DFT results

NaBGeO4 in #82 was studied in vdW-DF-cx (remark: doubtful), where its mh* (harmonic average over directions) equals 2.605 m0.
The (101) surface of Cr2Mn3Al in P4/mmm (10.6 Å film) was studied in PBEsol (remark: doubtful), where its DOS within ~0.2 eV of EF equals 0.878 states/eV per atom, its spin polarisation of the electronic states near the Fermi level equals -24.88 % and its highest spin magnetic moment among all atomic sites equals 2.999 μB.
Within r2SCAN, RbSrSb in #129 is found to have a K0 of 16 GPa.
Within LDA, the (100) surface of TaRh2Al in I4/mmm (4.0 Å film) is found to have a WF of 4.84 eV.